## trigonal GaTaO4 (P3_121)
DFT-LDA results
average volume per atom: 16.9 Å³/atom